Computed values

| formula | space group | case | functional | remark | substitution energy [eV] |
|---|---|---|---|---|---|
| rutile GeO2 | #136 | P incorporated on the O sublattice (P_O), 1 of 16 replaced | PBE+D3 | doubtful: it includes the strain energy of another functional's geometry | 6.30 |
| TaSnS3Se | #6 | Sb incorporated on the Sn sublattice (Sb_Sn), 1 of 4 replaced | r2SCAN+rVV10 | doubtful: it includes the strain energy of another functional's geometry | 0.40 |
| Cu3Se2 | Cm | Cl substituting for Se, 1 in 12 | DFT-PBE | - | -0.11 |
| SnSi7 | P-43m | B substituting for Si (next to 4 Si), 1 in 28 | DFT-PBE | doubtful | 0.76 |
| BeSnAs2 | R3m | In substituting for Sn, 1 in 7 | DFT-PBE | - | 0.15 |
| Ti4Mo4C5 | #8 | Mg incorporated on the Ti sublattice (Mg_Ti) (site 2 of 3), 1 of 8 replaced | PET-OMAD-S (machine-learned potential) | - | 1.93 |
| In2BrI | #38 | S incorporated on the Br sublattice (S_Br), 1 of 6 replaced | DFT-PBE | doubtful | 1.48 |
| Si2GeSn | #187 | Bi incorporated on the Sn sublattice (Bi_Sn), 1 of 8 replaced | DFT-PBE | doubtful: it includes the strain energy of another functional's geometry | 0.88 |
| Si7Ge | #215 | Sb incorporated on the Ge sublattice (Sb_Ge), 1 of 4 replaced | TPSS | doubtful: it includes the strain energy of another functional's geometry | 0.99 |
| zinc-blende CdTe | F-43m | Cl substituting for Te, 1 in 16 | DFT-r2SCAN | doubtful: it includes the strain energy of another functional's geometry | 0.54 |
| ZrMoN2 | P-6m2 | O substituting for N, 1 in 18 | DFT-PBEsol | - | -1.14 |
| W2S3Se | #156 | As incorporated on the Se sublattice (As_Se), 1 of 4 replaced | DFT (LDA) | doubtful: it includes the strain energy of another functional's geometry | 1.61 |
| W2C | #162 | S incorporated on the C sublattice (S_C) (site 1 of 2), 1 of 9 replaced | vdW-DF-C09 | doubtful: it includes the strain energy of another functional's geometry | 1.99 |
| Zn2GaAl3O8 | #166 | Cu incorporated on the Zn sublattice (Cu_Zn), 1 of 4 replaced | DFT-PBEsol | - | 2.67 |
| alpha-CdSO4 | #31 | Ag incorporated on the Cd sublattice (Ag_Cd), 1 of 4 replaced | DFT-PBE | - | 2.96 |
| Mg4Ag3Au | #229 | Sn incorporated on the Mg sublattice (Sn_Mg), 1 of 16 replaced | DFT-PBEsol | - | 0.42 |
| Si5C3 | #215 | In incorporated on the Si sublattice (In_Si) (next to 4 Si), 1 of 20 replaced | LAK | doubtful: it includes the strain energy of another functional's geometry | 5.06 |
| Heusler LiAg2In | #225 | Mg incorporated on the Ag sublattice (Mg_Ag), 1 of 16 replaced | DFT-PBE | doubtful | 0.09 |
| IrCoCu2Al4 | Cmm2 | Pd substituting for Cu, 1 in 8 | DFT-r2SCAN | doubtful: it includes the strain energy of another functional's geometry | -1.03 |
| VInB2O6 | #148 | Pb incorporated on the vanadium sublattice (Pb_V), 1 of 4 replaced | DFT-PBE | - | 3.40 |
| Sc3Zn2InO8 | Cm | Ti substituting for Sc (site 3 of 3), 1 in 6 | PET-MAD-S 1.6+D3(BJ) (machine-learned potential) | - | 0.94 |
| TiCuAl4 | #139 | Pb incorporated on the Al sublattice (Pb_Al), 1 of 16 replaced | PET-OMAD-S (machine-learned potential) | - | -0.02 |
| half-Heusler TiNiSn | F-43m | Zr substituting for Ti, 1 in 8 | DFT-PBEsol | - | -0.33 |
| InGaTe2 | #187 | Pb incorporated on the In sublattice (Pb_In), 1 of 8 replaced | DFT (LDA) | doubtful: it includes the strain energy of another functional's geometry | 1.02 |
| InGaAl2O6 | #146 | Si incorporated on the In sublattice (Si_In), 1 of 4 replaced | DFT-PBEsol | - | -0.09 |
| BaNbO3 | P63/mmc | Cs substituting for Ba (site 1 of 2), 1 in 6 | DFT-PBE | doubtful: it includes the strain energy of another functional's geometry | 1.97 |
| SnGe15 | Cm | P substituting for Ge (site 9 of 15), 1 in 30 | DFT-r2SCAN | doubtful: it includes the strain energy of another functional's geometry | 0.56 |
| SrZrPd4Ga4 | Cmm2 | Pt substituting for Pd (site 2 of 3), 1 in 12 | PET-OMat-S (machine-learned potential) | - | -0.44 |
| NbWS3Te | #156 | As incorporated on the S sublattice (As_S) (site 1 of 3), 1 of 12 replaced | DFT-PBEsol | doubtful: it includes the strain energy of another functional's geometry | 2.09 |
| CsNiCl3-type CsCdBr3 | - | Ag incorporated on the Cd sublattice (Ag_Cd), 1 of 6 replaced | PET-OMat-S (machine-learned potential) | - | 1.93 |
| low cristobalite (SiO2) | - | Ge incorporated on the Si sublattice (Ge_Si), 1 of 8 replaced | DFT (LDA) | doubtful | 3.78 |
| Al2PAs | #115 | S incorporated on the As sublattice (S_As), 1 of 8 replaced | PBE+D3(BJ) | doubtful: it includes the strain energy of another functional's geometry | -0.23 |